Q: What does GGA-PBEsol give for PdNi3Ge4 in Pm (-1.5% uniaxial deformation along [001])?
A: The density of states within about 0.2 eV of the Fermi level is 0.284 states/eV per atom, the energy relative to the unstrained cell is 1.320 meV/atom and the uniaxial stress, positive in tension is -1.918 GPa.

Q: What does GGA-PBEsol give for Fe2AuGa in P4/mmm (lattice fixed to that of Re2AuGa)?
A: The density of states within about 0.2 eV of the Fermi level is 1.096 states/eV per atom, the mean Fermi velocity is 2.550 10⁵ m/s, the spin polarisation near the Fermi level is -65.75 % and the largest spin moment on one atom is 2.478 μB.

Task: estimate the r²SCAN result for ZnSn3 in P6_3/mmc (remark: doubtful: the k-mesh, or the interpolation on it, may be too coarse).
Answer: density of states within about 0.2 eV of the Fermi level 0.430 states/eV per atom

Task: estimate the r²SCAN result for CdPbSi in P6_3/mmc (remark: doubtful).
Answer: density of states within about 0.2 eV of the Fermi level 0.441 states/eV per atom

Q: What does GGA-PBEsol give for Cs2CuInBr6 in P4/mmm?
A: The density of states within about 0.2 eV of the Fermi level is 0.146 states/eV per atom.

Q: What does DFT-LDA give for WN (tungsten mononitride) in P6_3mc (+3% biaxial strain in (0001), no Poisson relaxation)?
A: The density of states within about 0.2 eV of the Fermi level is 0.781 states/eV per atom and the mean Fermi velocity is 3.491 10⁵ m/s.

Task: estimate the GGA-PBE result for Sr2ZrNbO6 in Pmm2 (lattice fixed to that of Sr2ZrPbO6).
Answer: density of states within about 0.2 eV of the Fermi level 0.248 states/eV per atom

Task: estimate the GGA-PBEsol result for a sheet of NbMoS3Se.
Answer: density of states within about 0.2 eV of the Fermi level 0.580 states/eV per atom